AlZn5Ti2 in I4/mmm | r2SCAN | ρ_calc 6.37 g/cm3 | energy relative to the most stable decomposition products 0 meV/atom | cohesive energy per atom 2.83 eV/atom | electronic DOS g(E_F) 0.57 per eV per atom
MgIn2Te4 in I-4 | r2SCAN+rVV10 | ρ_calc 5.14 g/cm3 | energy relative to the most stable decomposition products -11 meV/atom | cohesive energy per atom 3.03 eV/atom [experiment: MgIn2Te4 (β-Cu2HgI4 type, I-42m): density = 5.39 g/cm³]
AlZnPS in Pmn21 | r2SCAN | ρ_calc 3.22 g/cm3 | energy relative to the most stable decomposition products -2 meV/atom | cohesive energy per atom 3.72 eV/atom
CdSiP2 in I-42d | r2SCAN+rVV10 | ρ_calc 3.99 g/cm3 | energy relative to the most stable decomposition products -121 meV/atom | cohesive energy per atom 3.59 eV/atom [experiment: density = 4 g/cm³ (chalcopyrite)]